Computed values

r2SCAN+rVV10 predicts that a surface Cu atom (bonded to H and 9 Cu; level with the adsorbate-free surface's top heavy atom; one of 6 alike) beside reacted SnH4 (split into H2Sn (on Cu) and 2 × H (on Cu)) on adsorbate-free Cu(111) (coverage 1.14 × 10¹⁴ cm⁻²) (remark: other products may be lower) has a bond distance R(Cu–H) of 1.73 Å, a smallest bonded Cu–Cu distance of 2.51 Å and a largest bonded Cu–Cu distance of 2.55 Å.